DFT results

PBEsol ΔSCF on r2SCAN geometries run on monoclinic HfO2 (No. 14), N interstitial next to Ti incorporated on the Hf sublattice (N_i–Ti_Hf), charge +1, atom: Ti with 1 N at 2.01 Å and 7 O at 2.04 to 2.17 Å, part of the defect (remark: such values missed their lab check, which had only other elements) finished: Ti 2p core-level shift with respect to Ti_Hf in the 0 charge state = -0.36 eV